formula, space group, system, functional, electron affinity χ [eV]
AlGaNAs, "P3m1, #156", "(11-20) surface, t_film = 7.2 Å", DFT (LDA), 4.82